Calculated properties

1. GaBiO3 (Pnma): r2SCAN+D3(BJ) calculated Eg (direct) 3.669 eV